First-principles data

Q: What does TPSS give for the orthorhombic O1 Rb1 (100) surface (No. 71) (10.4 Å thick film)?
A: The CBM depth below vacuum is 0.90 eV.

Task: estimate the GGA-PBE result for the tetragonal Ba4 In2 S5 Te2 (100) surface (No. 127) (8.5 Å thick film).
Answer: CBM depth below vacuum 2.86 eV

Task: estimate the r²SCAN result for the (11-20) surface of InGaNAs (R3m) (5.7 Å film).
Answer: CBM depth below vacuum 4.66 eV

Task: estimate the GGA-PBEsol result for the (11-20) surface of MgGeN2 (R-3m) (5.9 Å film).
Answer: CBM depth below vacuum 3.70 eV